Compound	Symmetry	Case	observed	Method	Remark	Energy of formation [eV per atom]
TiSnN₂	R3̄m	-	-	MACE-MPA-0 (machine-learned potential)	-	-0.43
In₄Ag₃	Amm2	-	-	r²SCAN	-	0.00
Ir4In5Ga3	P-43m	-	-	AM05	doubtful: it includes the strain energy of another functional's geometry	-0.16
AsTaSe4	Cmmm	-	-	MACE-MPA-0 (machine-learned potential)	-	-0.29
GeSb₂Te₄	I4̄m2	-	GeSb2Te4 (phase not stated): formation enthalpy -92 kJ/mol	r²SCAN	doubtful: it includes the strain energy of another functional's geometry	0.01
Al₂CuIr	P4mm	-	-	LDA	doubtful: it includes the strain energy of another functional's geometry	-0.40
PdCaF₆	R3̄	-	-	PW91	-	-2.32
VZn₂O₄	Imma	-	-	PBE+U	-	-2.06
CoPt2Ni	Pmm2	-	-	MACE-MPA-0 (machine-learned potential)	-	-0.06
ZnCd₂BeSe₄	Pmm2	-	-	LDA	doubtful: it includes the strain energy of another functional's geometry	-0.60
InHf₃N₄	Pm3̄m	-	-	PBE	-	-1.21
CaCl₂	-	2D slab	-	PET-MAD-S 1.6 (machine-learned potential)	-	-2.71